B2 Ir2 Tb1 (space group Fddd), (010) surface, 4.6 Å slab by GGA-PBEsol → theoretical energy band gap 0.00 eV
Al1 Ca2 Si1 (space group Amm2), (010) surface, 6.6 Å slab by GGA-PBEsol → theoretical energy band gap 0.00 eV
Ir1 Ti3 (space group Immm), (010) surface, 4.4 Å slab by HSE03 → theoretical energy band gap 0.00 eV [observed: bulk Ir1 Ti3 (A15, Pm-3n): band gap 0 eV (a metal, no gap)]
Lu4SnGeTe2 (space group I-4) by LAK → theoretical energy band gap 0.64 eV
Bi3 Ga3 In1 P1 (space group Amm2) by GGA-PBEsol → theoretical energy band gap 0.00 eV
Hf1 Nb1 Sn1 (space group I4/mmm), (100) surface, 8.0 Å slab by GGA-PBEsol → theoretical energy band gap 0.00 eV
Se4 V3 (space group P63/m) by HSE → theoretical energy band gap 0.00 eV
Ge1 Ni1 Ta1 (space group Pnma), (010) surface, 3.7 Å slab by r²SCAN → theoretical energy band gap 0.00 eV
Ba2 Se1 Te1 (space group Pmmn), (010) surface, 16.9 Å slab by LDA → theoretical energy band gap 1.50 eV
Cs2CaCdI6 (space group P-3m1), (10-10) surface, 14.3 Å film by r2SCAN+D4 → theoretical energy band gap 2.94 eV
HfZrSSe3 (space group Cm) by r2SCAN+rVV10 → theoretical energy band gap 0.74 eV
S5 Sc5 Se1 (space group P-1), (010) surface, 5.5 Å slab by HSE12s → theoretical energy band gap 0.00 eV
Ba1 S3 V1, (110) slab, about 11 Å thick, with selenium in place of the outermost sulfur by GGA-PBEsol → theoretical energy band gap 0.00 eV
Co2 Fe1 (space group P-3m1) by HSE → theoretical energy band gap 0.00 eV
Ca1 N1 Rh1 (space group P4/mmm), (110) surface, 10.1 Å slab by HSE → theoretical energy band gap 0.00 eV
Rh3 V2 (space group Immm), (001) surface, 20.6 Å slab by HSEsol → theoretical energy band gap 0.00 eV